First-principles data

Task: estimate the DFT-LDA result for MoCoCaSrO6 (space group I-4) (remark: doubtful: it includes the strain energy of another functional's geometry).
Answer: mixing energy relative to Sr2CoMoO6 and Ca2CoMoO6 in the I4/m structure 3.997 meV/atom